hexagonal CuPY [No. 187], (11-20) facet, thickness t = 11.7 Å
functional: HISS
work function Φ: 3.87 eV

orthorhombic TaTi3W4 [No. 35]
functional: r2SCAN meta-GGA
volume: 16.3 A^3/atom

Sc7TaPt2Pd4Zn2 [Cm], middle pair
functional: PET-MAD-S 1.6 (machine-learned potential)
remark: doubtful: the cells may differ in a second way, such as a distortion that only some of them made, so their differences needn't come from the stated change
pair interaction energy (negative = attractive): -0.016 eV

monoclinic Ca2GeRhSn [No. 12]
functional: HSE06 hybrid DFT
calculated band gap Eg: 0.00 eV

trigonal CoFe8Ni [No. 156]
functional: EAM (force field)
bulk elastic modulus: 115 GPa

CdZn2S3 [Imm2], (100) surface, 9.7 Å film
functional: rev-vdW-DF2
ionization potential: 6.09 eV

trigonal CoSe2Ti6 [No. 157], neutral titanium vacancy (11-fold site), 27 atoms per supercell
functional: r2SCAN meta-GGA
average DOS within approximately ±0.4 eV of the Fermi level: 0.815 states/eV per atom

Ba2Pt3PdZn4 [P-4m2], neutral Zn vacancy (site 1 of 3), 30-atom cell
functional: HSE06 hybrid DFT
average DOS within approximately ±0.4 eV of the Fermi level: 0.235 states/eV per atom